The (110) facet of Ti2NbSn in Ama2 (10.7 Å film) was studied in HSE06 hybrid DFT, where its mean density of states in a window of roughly ±0.2 eV centred on E_F equals 0.788 states/eV per atom.
Within PET-OMat-S (machine-learned potential), an ultrathin sheet of In4Al3GaS6Se2 is found to have a mixing enthalpy ΔH_mix with respect to In2Ga2S3Se and In2Al2S3Se in the same 2D structure of 4.997 meV/atom.
Within PBEsol+DMFT, a (001) slab of Hf4VC5 (about 11 Å thick ({100} on the underlying cubic axes), with B for the outermost C) is found to have a calculated bandgap energy of 0.00 eV.
The (001) facet of TiO2 in Pnma (18.1 Å film) was studied in r2SCAN meta-GGA, where its calculated minimum vertical band gap equals 3.155 eV. Experiment gives bulk TiO2 (anatase, I41/amd) a smallest direct gap of 3.5 eV.
Within r2SCAN meta-GGA, the (001) facet of LiTlHgTe2 in C2/m (9.1 Å film) is found to have a calculated minimum vertical band gap of 1.564 eV.
Within PBEsol+DMFT, VSnSe4 in C2/m is found to have a largest persistent d-electron local moment in the paramagnet of 0.914 μB, a largest unscreened (instantaneous) d-shell local moment of 1.999 μB and a m*/m_band of 1.694.
The (11-20) facet of Pb4CdSTe4 in R-3m (8.8 Å film) was studied in vdW-DF2, where its ionisation energy equals 5.09 eV.
Within DD-RSH-CAM, Ge substituting for C in Sc2C3N6 in R-3c (1 in 12) is found to have a calculated largest energy gap near the Fermi level of 5.185 eV and a calculated energy gap between occupied and unoccupied states of 5.185 eV.